Calculated properties

crystalline W3Ir gate on HfO2 / r2SCAN (remark: a learned potential made the glass; this method failed its lab check) / gate electrode EWF 4.231 eV
crystalline Ta3ZrN4 gate on ZrO2 / r2SCAN (remark: a learned potential made the glass; this method failed its lab check) / gate electrode EWF 4.242 eV
crystalline IrNi gate on HfO2 / r2SCAN (remark: a learned potential made the glass; this method failed its lab check) / gate electrode EWF 4.877 eV
crystalline Zr3TaN4 gate on HfO2 / r2SCAN (remark: a learned potential made the glass; this method failed its lab check) / gate electrode EWF 4.533 eV